Simulation summary

1. CuTe2Cl (P21/c): r2SCAN+rVV10, averaged at 300 K average hole effective mass 1.35 m0
2. Zn2Sb3Br (C2/c, No. 15): a calculation of effective masses (r2SCAN on HSE06's structure, without spin-orbit coupling) average hole effective mass 0.76 m0, conduction-band density of states effective mass 0.43 m0, lightest principal electron mass 0.18 m0, largest principal value of the conduction-band effective mass tensor 0.38 m0, vertical energy gap from the conduction band edge to the next band up 0.95 eV, valence-band DOS effective mass 1.53 m0
3. SrMg2P2 (P-3m1, No. 164): r2SCAN, averaged at 300 K average hole effective mass 0.71 m0
4. ThWO4(TeO3) (P2_1/c, No. 14): r2SCAN, averaged at 300 K average hole effective mass 1.45 m0
5. RaAc2Sn3O10 (P4/mmm): a calculation of effective masses (r2SCAN on HSE06's structure, without spin-orbit coupling) average hole effective mass 4.83 m0, conduction-band density of states effective mass 0.26 m0, lightest principal electron mass 0.25 m0, largest principal value of the conduction-band effective mass tensor 0.30 m0, vertical energy gap from the conduction band edge to the next band up 1.30 eV, valence-band DOS effective mass 15.77 m0
6. Ba3ZnNb2O9 (P-3m1, No. 164): r2SCAN, averaged at 300 K average hole effective mass 1.75 m0
7. SrZn2O3 (Cmc21): a calculation of effective masses (r2SCAN on HSE06's structure, without spin-orbit coupling) average hole effective mass 2.18 m0, conduction-band density of states effective mass 0.32 m0, lightest principal electron mass 0.32 m0, largest principal value of the conduction-band effective mass tensor 0.33 m0, vertical energy gap from the conduction band edge to the next band up 2.76 eV, valence-band DOS effective mass 2.78 m0
8. CaHBr (P4/nmm): r2SCAN+rVV10, averaged at 300 K average hole effective mass 1.05 m0
9. Sn3Te2Br2 (R-3m, No. 166): r2SCAN+rVV10, averaged at 300 K average hole effective mass 0.42 m0
10. KLi2Sb (Fm-3m, No. 225): r2SCAN, averaged at 300 K average hole effective mass 0.438 m0
11. Lu2CuAuSe4 (P3m1, No. 156): a calculation of effective masses (r2SCAN on HSE06's structure, without spin-orbit coupling) average hole effective mass 0.89 m0, conduction-band density of states effective mass 0.194 m0, lightest principal electron mass 0.205 m0, largest principal value of the conduction-band effective mass tensor 0.219 m0, vertical energy gap from the conduction band edge to the next band up 0.66 eV, valence-band DOS effective mass 2.164 m0
12. AgNO3·H2O (C2, No. 5): r2SCAN+D4, averaged at 300 K average hole effective mass 2.56 m0
13. ZnInO(BO3) (C2/m, No. 12): r2SCAN, averaged at 300 K average hole effective mass 2.16 m0
14. CsCl-type RbH: r2SCAN+rVV10, averaged at 300 K average hole effective mass 0.55 m0
15. Pd2OBr2 (I4_1/amd, No. 141): a calculation of effective masses (r2SCAN on HSE06+D3's structure, without spin-orbit coupling) average hole effective mass 1.07 m0, conduction-band density of states effective mass 3.76 m0, lightest principal electron mass 0.72 m0, largest principal value of the conduction-band effective mass tensor 2.62 m0, vertical energy gap from the conduction band edge to the next band up 0.88 eV, valence-band DOS effective mass 1.72 m0
16. TlInSeS (P6_3/mmc, No. 194): r2SCAN+rVV10, averaged at 300 K average hole effective mass 0.36 m0
17. CdSc2S4 thiospinel: a calculation of effective masses (r2SCAN on HSE06's structure, without spin-orbit coupling) average hole effective mass 0.89 m0, conduction-band density of states effective mass 0.31 m0, lightest principal electron mass 0.33 m0, largest principal value of the conduction-band effective mass tensor 0.33 m0, vertical energy gap from the conduction band edge to the next band up 0.69 eV, valence-band DOS effective mass 2.32 m0
18. AgSbSe2 (Fd-3m): r2SCAN, averaged at 300 K average hole effective mass 0.36 m0
19. KNa2BN2 (I4/mmm): a calculation of effective masses (r2SCAN on HSE06's structure, without spin-orbit coupling) average hole effective mass 2.72 m0, conduction-band density of states effective mass 0.45 m0, lightest principal electron mass 0.41 m0, largest principal value of the conduction-band effective mass tensor 0.58 m0, vertical energy gap from the conduction band edge to the next band up 2.41 eV, valence-band DOS effective mass 9.00 m0
20. KSbO2 (C2/c): r2SCAN, averaged at 300 K average hole effective mass 2.15 m0
21. ZnIn2S4 (R3m): a calculation of effective masses (r2SCAN on HSE06+D3's structure, without spin-orbit coupling) average hole effective mass 0.83 m0, conduction-band density of states effective mass 0.18 m0, lightest principal electron mass 0.18 m0, largest principal value of the conduction-band effective mass tensor 0.20 m0, vertical energy gap from the conduction band edge to the next band up 0.58 eV, valence-band DOS effective mass 2.23 m0
22. MnS (P6_3/mmc, No. 194): r2SCAN+rVV10, averaged at 300 K average hole effective mass 0.57 m0
23. Ca5Sb2O2 (P4/mmm, No. 123): r2SCAN+rVV10, averaged at 300 K average hole effective mass 0.32 m0
24. V2O5 (Cmcm, No. 63): r2SCAN+rVV10, averaged at 300 K average hole effective mass 2.78 m0
25. Li6Ca2CdO6 (R-3, No. 148): r2SCAN, averaged at 300 K average hole effective mass 4.66 m0
26. Ge2SiH (P1, No. 1): r2SCAN+rVV10, averaged at 300 K average hole effective mass 0.48 m0
27. Si15N19 (C2/m, No. 12): r2SCAN, averaged at 300 K average hole effective mass 1.21 m0
28. PbCu2O2 (C2/c): r2SCAN, averaged at 300 K average hole effective mass 2.31 m0
29. Sn2TeBr2 (R-3m): r2SCAN, averaged at 300 K average hole effective mass 0.58 m0
30. CdSiAs2 (P-42c): a calculation of effective masses (r2SCAN on HSE06's structure, without spin-orbit coupling) average hole effective mass 0.26 m0, conduction-band density of states effective mass 0.26 m0, lightest principal electron mass 0.22 m0, largest principal value of the conduction-band effective mass tensor 0.27 m0, vertical energy gap from the conduction band edge to the next band up 1.08 eV, valence-band DOS effective mass 0.31 m0
31. TlCrSn2Se6 (C2/m, No. 12): r2SCAN+rVV10, averaged at 300 K average hole effective mass 0.48 m0
32. Li3ReO5 (P-1, No. 2): r2SCAN, averaged at 300 K average hole effective mass 5.47 m0